DFT results

| crystal | case | method | remark | result |
|---|---|---|---|---|
| *CH₃CH₂OH → *CH₃CHOH + *H on Mo(110) predosed with oxygen to 10.7 atoms nm⁻² | slab area 1.12 × 10⁻¹⁴ cm² per cell | optB88-vdW//rev-vdW-DF2 | the same calculation in rev-vdW-DF2 missed its lab check on clean surfaces' barriers; the layer has a lower arrangement that the search missed; any barrier to entering the layer is left out | energy of the transition state relative to the gas-phase reactant 0.06 eV |
| reaction Ru(CH2CHCHCH2)(PhEt)* → Ru(CH2CHCHCH)(PhEt)* + H* on Ru(0001) precovered with 10.1 H per nm² | 1.59 nm² cell, PhEt: ethylbenzene | optB88-vdW//rev-vdW-DF2 | the same calculation in rev-vdW-DF2 missed its lab check on clean surfaces' barriers; the search may have missed a lower arrangement of the layer | energy of the transition state relative to the gas-phase reactant -2.01 eV; energy of the transition state less that on the clean surface, both relative to the gas 0.85 eV |